a free-standing (100) film of 4 cation layers cut from polar orthorhombic (Pca21) HfO2 (polar axis c, with 2 × (O replaced by 2 F) on each face per 25 Å² cell) was studied in PBEsol on r²SCAN+rVV10 geometries (remark: not checked against measurements), where its γ_surf (mean of both faces, relative to the crystal and free HF and H2O at 0 K) equals -1.0 J m⁻², its relative energy ΔE with the bulk m-phase (P21/c) and isolated HF and H2O at 0 K as reference states equals -339.7 meV per cation, its energy of the parent bulk crystal relative to the bulk monoclinic (P21/c) phase equals 60.0 meV per cation, its energy of the exchange reaction between the bare film and HF, evolving H2O, per O replaced by 2 F (negative if exothermic) equals -2.058 eV and its abs(E_vac(top face) − E_vac(bottom face)) equals 0.00 eV. a free-standing (112) slab of tetragonal (P42/nmc) Hf0.5Zr0.5O2 with 8 cation layers (Miller indices referred to a 3.6 × 3.6 × 5.2 Å cell, alternating Hf and Zr planes, 2×1 supercell, clean surfaces) was studied in r²SCAN on r²SCAN+rVV10 geometries (remark: not checked against measurements; it may have no barrier to the lower form; only metastable), where its γ_surf (mean of both faces) equals 1.7 J m⁻², its relative energy with the bulk monoclinic (P21/c) phase set to zero equals 608.0 meV per cation and its abs(E_vac(top face) − E_vac(bottom face)) equals 0.00 eV.